DFT results

crystal & symmetry & functional & result \\
\hline
orthorhombic ZnNi$_{4}$O$_{5}$ & Immm, #71 & r2SCAN+U & number of 3d electrons per zinc atom in filled states 9.9; occupied Zn 3d band center relative to the valence band maximum -4.91 eV; number of 3d electrons per nickel atom in filled states 8.2; occupied Ni 3d band center relative to the valence band maximum -2.88 eV; number of 2p electrons per oxygen atom in filled states 5.3; occupied O 2p band center relative to the valence band maximum -3.39 eV \\
trigonal KLa(SO$_{4}$)$_{2}$·H$_{2}$O & P3$_{2}$21, #154 & DFT (r2SCAN) & number of 1s electrons per hydrogen atom in filled states 0.3; occupied H 1s band center relative to the valence band maximum -6.73 eV; number of 3p electrons per sulfur atom in filled states 1.2; occupied S 3p band center relative to the valence band maximum -5.81 eV; number of 2p electrons per oxygen atom in filled states 4.9; occupied O 2p band center relative to the valence band maximum -2.62 eV \\
Sc5Al4 & P63/mcm & DFT (r2SCAN) & number of 3d electrons per scandium atom in filled states 1.9; centre of gravity of the occupied Sc 3d states with respect to the Fermi energy -1.39 eV; number of 3p electrons per aluminum atom in filled states 2.5; centre of gravity of the occupied Al 3p states with respect to the Fermi energy -2.10 eV \\
triclinic Mg$_{8}$Ga$_{3}$Sn$_{3}$ & P$\bar{1}$, #2 & DFT (r2SCAN) & number of 5p electrons per tin atom in filled states 3.6; centre of gravity of the occupied Sn 5p states with respect to the Fermi energy -3.05 eV \\
hexagonal La$_{2}$CoGe$_{3}$ & P6/mmm, #191 & DFT (r2SCAN) & number of 4s electrons per germanium atom in filled states 1.3; centre of gravity of the occupied Ge 4s states with respect to the Fermi energy -8.85 eV; number of 4p electrons per germanium atom in filled states 2.9; centre of gravity of the occupied Ge 4p states with respect to the Fermi energy -2.89 eV \\
triclinic C$_{34}$H$_{30}$N$_{2}$NiO$_{12}$ & P$\bar{1}$, #2 & r2SCAN+rVV10 & number of 2p electrons per nitrogen atom in filled states 3.6; occupied N 2p band center relative to the valence band maximum -5.00 eV; number of 1s electrons per hydrogen atom in filled states 0.6; occupied H 1s band center relative to the valence band maximum -6.57 eV; number of 3d electrons per nickel atom in filled states 8.3; occupied Ni 3d band center relative to the valence band maximum -1.38 eV \\
La3Pd7B2 & R-3m & DFT (r2SCAN) & number of 2p electrons per boron atom in filled states 2.4; centre of gravity of the occupied B 2p states with respect to the Fermi energy -4.36 eV \\
PdZnAl3 & Cmce & DFT (r2SCAN) & number of 4d electrons per palladium atom in filled states 9.3; centre of gravity of the occupied Pd 4d states with respect to the Fermi energy -4.53 eV; number of 3d electrons per zinc atom in filled states 10; centre of gravity of the occupied Zn 3d states with respect to the Fermi energy -7.52 eV; number of 3p electrons per aluminum atom in filled states 2.3; centre of gravity of the occupied Al 3p states with respect to the Fermi energy -3.99 eV \\
tetragonal Ca$_{2}$Cu$_{3}$AgGe$_{4}$ & P$\bar{4}$m2, #115 & DFT (r2SCAN) & number of 3d electrons per copper atom in filled states 9.7; centre of gravity of the occupied Cu 3d states with respect to the Fermi energy -3.40 eV; number of 4d electrons per silver atom in filled states 9.7; centre of gravity of the occupied Ag 4d states with respect to the Fermi energy -5.41 eV; number of 4s electrons per germanium atom in filled states 1.6; centre of gravity of the occupied Ge 4s states with respect to the Fermi energy -8.53 eV \\
CeS2I2 & C2/m & r2SCAN+rVV10 & number of 5d electrons per cerium atom in filled states 2.2; number of 4f electrons per cerium atom in filled states 1.1; occupied Ce 4f band center relative to the valence band maximum -0.72 eV; number of 3p electrons per sulfur atom in filled states 4.1; occupied S 3p band center relative to the valence band maximum -2.71 eV; number of 5p electrons per iodine atom in filled states 5.2 \\
C12H18Fe3N4O18 & P-1 & r2SCAN+U+rVV10 & number of 2p electrons per nitrogen atom in filled states 3.4; occupied N 2p band center relative to the valence band maximum -5.33 eV; number of 1s electrons per hydrogen atom in filled states 0.4; occupied H 1s band center relative to the valence band maximum -8.52 eV; number of 3d electrons per iron atom in filled states 6.1; occupied Fe 3d band center relative to the valence band maximum -3.35 eV \\
tetragonal TlCuMnSe$_{2}$ & I$\bar{4}$m2, #119 & DFT (r2SCAN) & number of 6s electrons per thallium atom in filled states 1.9; occupied Tl 6s band center relative to the valence band maximum -5.18 eV; number of 6p electrons per thallium atom in filled states 0.9; number of 3d electrons per copper atom in filled states 9.8; occupied Cu 3d band center relative to the valence band maximum -1.94 eV; number of 3d electrons per manganese atom in filled states 5.4 \\
La2FeIr4P3 & P-4m2 & DFT (r2SCAN) & number of 5d electrons per lanthanum atom in filled states 2.4; centre of gravity of the occupied La 5d states with respect to the Fermi energy -3.31 eV; number of 4f electrons per lanthanum atom in filled states 0.2; centre of gravity of the occupied La 4f states with respect to the Fermi energy -2.35 eV; number of 3d electrons per iron atom in filled states 6.6; centre of gravity of the occupied Fe 3d states with respect to the Fermi energy -3.33 eV \\
rhombohedral Zn$_{3}$ScGaO$_{6}$ & R3m, #160 & DFT (r2SCAN) & number of 4p electrons per gallium atom in filled states 0.7; occupied Ga 4p band center relative to the valence band maximum -4.64 eV; number of 2p electrons per oxygen atom in filled states 5.2; occupied O 2p band center relative to the valence band maximum -2.87 eV \\
tetragonal Li$_{4}$NiCuGa$_{2}$ & P$\bar{4}$m2, #115 & DFT (r2SCAN) & number of 3d electrons per nickel atom in filled states 8.9; centre of gravity of the occupied Ni 3d states with respect to the Fermi energy -1.60 eV; number of 3d electrons per copper atom in filled states 9.8; centre of gravity of the occupied Cu 3d states with respect to the Fermi energy -3.09 eV; number of 4s electrons per gallium atom in filled states 1.4; centre of gravity of the occupied Ga 4s states with respect to the Fermi energy -6.46 eV \\
orthorhombic AgBiZrS$_{4}$ & Imma, #74 & DFT (r2SCAN) & number of 4d electrons per silver atom in filled states 9.8; occupied Ag 4d band center relative to the valence band maximum -3.08 eV; number of 6s electrons per bismuth atom in filled states 2.0; occupied Bi 6s band center relative to the valence band maximum -10.03 eV; number of 6p electrons per bismuth atom in filled states 2.1; number of 4d electrons per zirconium atom in filled states 2.5 \\